a mean-field microkinetic model on RPBE//rev-vdW-DF2 (worse than guessing on published processes) run on thermal ALD of Rh on Rh(111) using CpRh(butadiene) followed by (CH3)2NNH2, doses: 10 Pa for 2 s then 100 Pa for 10 s, with 5 s purges (remark: this model missed its lab check; the precursor already loosens a ligand as it lands; the model has no sink for the precursor's carbon, so any that stays limits growth; no growth of Rh, with solid C favoured; that may be false, as this functional puts deposition too far uphill) finished: net per-cycle Rh growth at 100 °C = 0.00 atoms/nm², net per-cycle Rh growth at 200 °C = 0.00 atoms/nm², net per-cycle Rh growth at 300 °C = 0.0092 atoms/nm²